TaN(10-10) (P-6m2) on rhombohedral In6WO12(11-20)
functional: r2SCAN+rVV10 with HSE06 band edges
remark: this method failed a lab check: a barrier's change between two metals on one substrate
Schottky barrier height for electrons: 0.64 eV
Schottky barrier height for holes: 3.08 eV

I-4 Ni3P(110) on P213 FeSi(110)
functional: r2SCAN+rVV10
shortest distance across the interface: 2.20 angstrom
interface dipole barrier: -0.40 eV

film of trigonal BaMg2P2(0001) on cubic PbTiO3(110)
functional: r2SCAN+rVV10 with HSE06 band edges
band offset VBM(BaMg2P2) − VBM(PbTiO3): 1.35 eV
band offset CBM(BaMg2P2) − CBM(PbTiO3): 0.40 eV

interface between Ni(111) and Ga2O3(100) (β-gallia structure)
functional: r2SCAN+rVV10
metal–substrate distance: 2.15 angstrom